According to r2SCAN+U, ZnCoTeO6 (P-31c) has a net magnetization of 0.00 μB per atom.
At the DFT (r2SCAN) level, Sc3Co2In3 (Immm) shows a logarithmic derivative of the magnetic moment with respect to volume of 1.07 and a bulk modulus of elasticity of 81.4 GPa.
At the DFT (r2SCAN) level, ordered SrHf0.5Ti0.5O3 (Fm-3m, no. 225) shows a K/G of 1.65, a longitudinal sound velocity v_L of 7.16 km/s, a transverse acoustic velocity of 4.14 km/s, a mean acoustic wave velocity of 4.60 km/s, a θ_Debye of 584 K and a lower limit of lattice thermal conductivity of 1.6 W/mK.
According to DFT (r2SCAN), RbSbC2O6 (C2/c, no. 15) has an average Bader volume of Rb of 27.1 Å3, an average Bader volume of Sb of 19.5 Å3, an average Bader volume of C of 3.3 Å3 and an average Bader volume of O of 16.5 Å3.
According to DFT (r2SCAN), TlH2AsO4 (Fdd2, no. 43) has an electron occupation of the 4s subshell per arsenic atom of 0.6, a barycentre of the filled part of the As 4s band referenced to the valence band edge E_v of -8.80 eV, an electron occupation of the 4p subshell per arsenic atom of 1.2, a barycentre of the filled part of the As 4p band referenced to the valence band edge E_v of -4.77 eV, an electron occupation of the 2p subshell per oxygen atom of 4.9 and a barycentre of the filled part of the O 2p band referenced to the valence band edge E_v of -2.62 eV.
According to r2SCAN+rVV10, Sn2SrCs3Cl9 (P-3m1, no. 164) has an electron DOS mass m_de of 0.61 mₑ, an effective conduction band density of states (300 K) of 1.2e+19 cm⁻³, an energy of the next conduction band above the lowest one of 0.08 eV, a hole mass of 0.52 mₑ, a m_h* (DOS) of 0.49 mₑ and an effective density of states in the valence band at 300 K of 8.5e+18 cm⁻³.
At the DFT (r2SCAN) level, Co2ZnGa (I4/mmm) shows a ρλ along the worst axis of 16.2 ×10⁻¹⁶ Ω m².
According to hybrid DFT (HSE06), ordered Ba3PBr0.5Cl1.5 (C2/m, no. 12) has a calculated E_g of 0.00 eV.
At the DFT (r2SCAN) level, CuEr2Ge4O12 (P-1, no. 2) shows an electron DOS mass m_de of 7.4 mₑ, an effective conduction band density of states (300 K) of 5.1e+20 cm⁻³, a spacing of the two lowest conduction bands in the spin channel of the CBM of 1.43 eV, an energy separation to the opposite-spin conduction band minimum of 1.41 eV, a hole mass of 3.6 mₑ and a m_h* (DOS) of 3.9 mₑ.
At the DFT (r2SCAN) level, GaPtRhSc (I-4m2, no. 119) shows an unscreened plasma energy of the conduction electrons of 5.32 eV, a minimum unscreened plasma energy over polarizations of 2.62 eV, a lowest plasmon frequency of 14.04 eV, a solar absorptance at zero transmittance of 43 %, a T_lum (film thickness 10 nm) of 24 % and an energy width ΔE of the hyperbolic window of 0.00 eV.
At the DFT (r2SCAN) level, monoclinic SnF2 shows an elastic stiffness constant C44 of 18.8 GPa, an elastic stiffness constant C55 of 23.1 GPa, an elastic stiffness constant C66 of 16.5 GPa, an elastic stiffness constant C15 of 3.2 GPa, an elastic stiffness constant C25 of 5.2 GPa and an elastic stiffness constant C35 of -5.0 GPa.
At the DFT (r2SCAN) level, Al4Au2La (Pnma, no. 62) shows a d_NN(Au–Al) of 2.60 angstrom and a d_NN(La–Al) of 3.09 angstrom.
According to DFT (r2SCAN), BiPd5Se (P4/mmm, no. 123) has a volume per atom of 17.5 Å³ per atom.
According to DFT (r2SCAN), ZnCs2SiO4 (Cmc21, no. 36) has an electron effective mass m* of 0.41 mₑ.
At the r2SCAN+U level, CoSr2O4 (I4/mmm, no. 139) shows a d_NN(Co–O) of 1.89 angstrom and a d_NN(Sr–O) of 2.51 angstrom.
According to DFT (r2SCAN), Hf2NbCo (P4/mmm) has an average Bader charge of Hf of 1.00 e, an average Bader charge of Nb of -0.62 e and an average Bader charge of Co of -1.39 e.
According to DFT (r2SCAN), HfLa2O5 (C2/c, no. 15) has an elastic stiffness constant C11 of 220 GPa, an elastic stiffness constant C12 of 83.0 GPa, an elastic stiffness constant C13 of 109 GPa, an elastic stiffness constant C22 of 262 GPa, an elastic stiffness constant C23 of 107 GPa and an elastic stiffness constant C33 of 247 GPa.
According to DFT (r2SCAN), InZnHf6 (P4/mmm, no. 123) has a Hf 5d PDOS at E_F (states/eV/Hf atom) of 0.94, a Zn 3d PDOS at E_F (states/eV/Zn atom) of 0.018, an In 5s PDOS at E_F (states/eV/In atom) of 0.014 and an In 5p PDOS at E_F (states/eV/In atom) of 0.16.
According to DFT (r2SCAN), Li4CaB2O6 (Pnnm, no. 58) has an energy separation between the two highest valence bands of 0.00 eV.
At the DFT (r2SCAN) level, Al2Co3Hf (P-3m1, no. 164) (remark: metallic, and in good metals electrons carry most of the heat) shows a K/G of 1.57, a longitudinal sound velocity v_L of 5.89 km/s, a transverse acoustic velocity of 3.46 km/s, a mean acoustic wave velocity of 3.83 km/s, a θ_Debye of 486 K and a lower limit of lattice thermal conductivity of 1.3 W/mK.
According to DFT (r2SCAN), CuZrY (C2/m, no. 12) has an average Bader charge of Y of 1.40 e, an average Bader charge of Zr of 0.13 e and an average Bader charge of Cu of -1.53 e.
At the r2SCAN+U+rVV10 level, CoAg2F5 (Pbam, no. 55) shows a principal component of the electric field gradient at the silver site of -8.19 ×10²¹ V/m², an electric field gradient asymmetry η at the silver nucleus of 0.19, a principal component of the electric field gradient at the cobalt site of 10.1 ×10²¹ V/m², an electric field gradient asymmetry η at the cobalt nucleus of 0.01, a modulus of the cobalt nuclear quadrupole coupling e²Qq/h of 103 MHz and a highest NQR transition frequency for Co of 22.1 MHz.
According to DFT (r2SCAN), Ti2NpNa3S6 (C2/m, no. 12) has a saturation magnetisation μ_0M_s of 0.29 T and a spin polarization ratio at the Fermi level of 100 %.
At the r2SCAN shifted to the HSE06 gap with spin–orbit coupling level, BiCa3Sb (Pmmn, no. 59) shows a long-wavelength refractive index of 3.14, a clamped-ion dielectric permittivity ε(∞) of 9.84, a refractive index at a wavelength of 589 nm of 3.90, a static electronic birefringence of 0.132, a birefringence at 589 nm of 0.364 and a direct absorption onset at α = 1 μm⁻¹ of 1.46 eV.